{"formula": "zinc-blende boron nitride", "case": "hydrogen interstitial defect (H_i), charge 0, spin 1/2, about C3v symmetry, nucleus: B with 4 N at 1.56 to 1.58 Å, 2.59 Å from the atom with the most spin, mean of 6 alike", "xc": "r²SCAN on HSE06 geometries", "¹¹B quadrupolar coupling constant CQ [MHz]": -0.12, "Voronoi atomic spin population ρ [electrons]": 0.008}